We ran r2SCAN-D4//PBE0-D3(BJ) on the gas-phase reaction GaMe2Cl + HF → GaMeFCl + CH4 and found that its enthalpy of reaction at 298 K is -102.0 kJ mol⁻¹.
When an S atom (bonded to 2 Ni and 2 Al of the surface) of reacted SF4 (split into S (on Al and Ni), 2 × F (on Al and Ni) and 2 × F (on Al)) on bare NiAl(110) (coverage 1.08 per nm²) is calculated with r2SCAN ΔSCF on r2SCAN+rVV10 geometries (remark: its lab check passed, but had no case like this; other products may be lower), the S 2p3/2 core-electron binding energy (CEBE) from EF on a scale anchored to one measured line is 161.35 eV.
We ran r2SCAN ΔSCF on r2SCAN+rVV10 geometries on a Hf atom (in C8H25HfN4; bonded to 4 N, and to O of the surface) of reacted Hf(NMe2)4 (turned into C8H25HfN4 (with H from the slab, on O)) on β-Si3N4 (0001) facet functionalized with OH at 6.0/nm² and NH at 6.0/nm² (surface coverage 0.67 nm⁻²) (remark: its lab check passed, but had no case like this; the surface is metastable, as it has a lower form; its calibration, in a metal, may not carry over; other products may be lower; less sure for a transition metal in a compound) and found that its hafnium 4f7/2 ionisation energy referred to the adsorbate-free surface's vacuum level after calibration against a single measured line is 20.66 eV.
We ran HSE06-D3(BJ)//r2SCAN+rVV10 on the etch step (*O)2Si(OH)2 + HF(g) + HF(g) → (*O)2SiF(OH) + HF(g) + H2O(g) (HF replacing OH, with a second HF as the proton's relay) on α-quartz SiO2(0001) with 9.7 geminal silanols per nm² (1.44 nm² cell) (remark: not checked against measurements) and found that its combined adsorption energy of the two reactant molecules before reaction (negative = exothermic) is -0.89 eV, its ΔE_rxn (separated reactants → separated products) is -0.07 eV, its energy of the adsorbed product state with respect to the separated reactants is -1.21 eV and its energy to desorb both gaseous products is 1.14 eV.
We ran rev-vdW-DF2 on Rh(C2H4)Cp adsorbed on Rh(111) and found that its shortest Rh-Rh bond length at the adsorbate/surface interface is 2.46 Å, its closest C(ads)–Rh(surf) contact is 2.11 Å, its longest Rh–C bond in the adsorbed species is 2.14 Å, its longest C-C bond length in the adsorbate is 1.49 Å, its Rh–H bond length in the adsorbate is 1.94 Å and its C–H bond length in the adsorbate is 1.16 Å.
When a dangling bond of N3≡Si• type near the Si3N4 interface with both polar faces of Al0.25Ga0.75N (amorphous Si3N4 on Al0.25Ga0.75N(000-1) (N face), interface no. 2, 1.0 Å from the interface into the Si3N4) is calculated with TASK (remark: one site in one model; the same calculation in HSE06 missed its lab check), the thermodynamic charge-state transition energy (+1/0) from the valence band top of Al0.25Ga0.75N is 2.84 eV and the thermodynamic charge-state transition energy (0/-1) from the valence band top of Al0.25Ga0.75N is 3.32 eV.
When wurtzite GaN:Ge with 12.5% cation-site substitution and 4.17% of cation sites vacant for charge compensation (fully relaxed, single Ga40Ge6N48 SQS) is calculated with LDA (remark: not checked against measurements), the square of the thickness-mode electromechanical coupling factor kt is 1.9 %.
When the reaction Hf(NMe2)4 → HfC8H24N4(H)* (in which the surface's O-H bond parts, with what it took from the surface in brackets; Hf(NMe2)4 = tetrakis(dimethylamido)hafnium) at a full inhibitor layer of 1,3-dimethylimidazol-2-ylidene (bound by IMe + H* → C5H9N2*; 0.8 per nm²) on a-HfO2 (6.7 OH/nm²) (supercell area 1.19 nm², p_gas = 10 Pa) is calculated with transition-state theory on r2SCAN+rVV10 (remark: not checked against measurements; crowded by its periodic images; one patch of a glass that a learned potential made; other bonds change too; the product can fall back, so it assumes a further step that takes 1 s; with estimated vibrations), the log10 of the site-normalized net reaction rate in s⁻¹ at 150 °C, with competing channels neglected is 3.4, the log10 of the site-normalized net reaction rate in s⁻¹ at 250 °C, with competing channels neglected is 1.1 and the log10 of the site-normalized net reaction rate in s⁻¹ at 350 °C, with competing channels neglected is -2.4.
We ran HSE06 ΔSCF on r2SCAN+rVV10 geometries on a C atom (bonded to 3 H and Si; C-Si 1.88 Å; one of 2 alike) of intact adsorbed trimethyl(pyrrolidino)silane on a-Al2O3 (7.2 OH/nm²) (surface coverage 0.90 nm⁻²) (remark: not checked against measurements; one small patch, and a learned potential made the glass; the surface is metastable, as it has a lower form; a bond of the surface opens) and found that its core-level C 1s binding-energy shift (relative to C bonded to 3 H and Si in gaseous SiMe3(NC4H8)) is 0.56 eV.
When the gas-phase dissociative ionization e⁻ + Si(vinyl)Cl3 → Si(vinyl)Cl2⁺ + Cl + 2 e⁻ is calculated with CCSD(T)//ωB97X-D3(BJ) (remark: not checked against measurements), the thermodynamic threshold (T = 0 K) is 11.86 eV.
When the reactant complex of the gas-phase reaction MoCl5 + cyclo[NHSiH2NHSiH2] → Mo(NHSiH2NHSiH2Cl)Cl4 (doublet; second reactant: a molecular model of a silazane ring of two Si; surface modeled: silicon nitride) is calculated with r2SCAN-D4//ωB97X-D3(BJ) (remark: not checked against measurements; a structure keeps a stray imaginary mode), the H_rel (298 K, separated reactants as zero) is -82.9 kJ mol⁻¹.
We ran PBEsol+SOC + Boltzmann transport on TiN/OsAl(110) interface with a thin melt-quenched TiN layer on CsCl-type OsAl (film areal density 43×10¹⁴ cm⁻², averaged over 2 structural models, A = 102 Å²) (remark: the same calculation in r2SCAN missed its lab check on pure metals; a learned potential made the layer; the bare face reconstructs in this cell; so thin a layer can crystallize, which makes the result depend on the cell) and found that its diffusivity of surface scattering, 1 - p (0 if perfectly specular) is 0.571, its resistivity size-effect coefficient per surface, Δρ × t, thick-film limit, average over current directions is 6.63 μΩ cm nm, its one surface's contribution to (ρ − ρ0)d in a thick film with current along [001] is 4.45 μΩ cm nm and its one surface's contribution to (ρ − ρ0)d in a thick film with current along [1-10] is 8.80 μΩ cm nm.
We ran r2SCAN+rVV10 on Al-Ta co-doped m-HfO2 (P21/c), 3.12 cat% Al and 3.12 cat% Ta (fully relaxed, single Hf30AlTaO64 SQS) (remark: not checked against measurements) and found that its VRH bulk modulus is 197 GPa and its Hill average of the shear modulus, μH is 102 GPa.
We ran PBE0-D3(BJ) on the gas-phase reaction La(Me-amd)3 + H2O → La(OH)(Me-amd)2 + HMe-amd (Me-amd: N,N'-dimethylacetamidinato) (remark: not checked against measurements; the saddle lies below the separated products; the reactants first form a complex; the barrier from the reactants' complex may be much higher) and found that its enthalpy of activation, ΔH‡, at T = 298 K for a single step, with separated reactants as the zero of enthalpy is -67.5 kJ mol⁻¹ and its activation entropy at 298 K and 1 bar for a single step, relative to separated reactants is -194 J/(mol K).
We ran optB88-vdW//rev-vdW-DF2 on CH3CH2CC on Co/Si-terminated CoSi2(110) (remark: the same calculation in rev-vdW-DF2 missed its lab check) and found that its formation energy with CH4(g) and H2(g) as reference states is 4.02 eV.
When hexagonal Pt2SnY (space group P6_3/mmc, #194) is calculated with r²SCAN, the cell parameter a is 4.526 Å and the c-axis length is 9.091 Å.
When the reaction SiHOC(CH3)(CHC(CH3)(O))* → SiOC(CH3)(CHC(CH3)(O))* + H* on Ir(211) is calculated with harmonic transition-state theory on r2SCAN+rVV10//rev-vdW-DF2 (remark: the same calculation in rev-vdW-DF2 missed its lab check on barriers), the log₁₀ of the forward rate constant kf (s⁻¹) at 200 °C is 4.9, the log₁₀ of the forward rate constant kf (s⁻¹) at 300 °C is 6.4, the log₁₀ of the forward rate constant kf (s⁻¹) at 400 °C is 7.4 and the log10 of the reverse rate coefficient in s⁻¹ per surface site at 300 °C, for unit coverages of the reacting species is -5.2.
When the point defect C_i in cubic Nb (space group Im-3m, #229) is calculated with PBEsol + defect scattering theory, the dρ_0/dc (c → 0) is 5.06 μΩ cm per at.%.
When Sn adsorbed on free-standing monolayer 1T-SnS2 is calculated with r2SCAN+rVV10+SOC (remark: depends on the cell's size; such values missed their lab check), the E(1+/0) - E_VBM is 1.36 eV, the E_CBM - E(1+/0) is 0.59 eV and the charge-state transition energy E(+1/0) on the absolute vacuum scale is -5.75 eV.
We ran CCSD(T)//ωB97X-D3(BJ) on gaseous VO (name: vanadium monoxide) (remark: not checked against measurements) and found that its IE_v is 7.27 eV and its vertical EA is 1.16 eV.
We ran PBEsol on rescaled r2SCAN geometries on a suspended (0001)-oriented film, 4.97 nm in thickness, of hexagonal CW (space group P-6m2, #187) (35 atomic planes thick, tungsten outermost on each side) and found that its density of states at the Fermi level is 0.157 states/(eV atom).
We ran PBE0-D3(BJ)//ωB97X-D3(BJ) on gaseous Si(NHSiMe3)⁻ (triplet, anion of: (trimethylsilylamido)silicon) (remark: the singlet is spin-contaminated, so the true gap may differ much; a ground state's spin is unsure) and found that its electronic energy of the singlet state with respect to the triplet state is 0.12 eV.
When the aqueous-phase reaction between H3PO4 and GeH2(SiH3)2 forming P(O)(OH)2(OGeH2SiH3) and SiH4 (1 mol dm⁻³ in pure water, undissociated forms, no explicit solvent) is calculated with ωB97M-V/SMD//B3LYP-D4 (remark: checked against only a few measurements), the Gibbs free energy of reaction at 25 °C is -17.7 kJ mol⁻¹ and the ΔrE (electronic) is -19.0 kJ mol⁻¹.
When Ru(C2H5)(CO)* on Ru(10-15) is calculated with rev-vdW-DF2, the shortest Ru-Ru bond length at the adsorbate/surface interface is 2.52 Å, the closest C(ads)–Ru(surf) contact is 1.95 Å, the closest H(ads)–Ru(surf) contact is 1.98 Å, the Ru–C bond length in the adsorbate is 2.15 Å, the C–H bond length in the adsorbate is 1.16 Å and the C–C bond length in the adsorbate is 1.54 Å.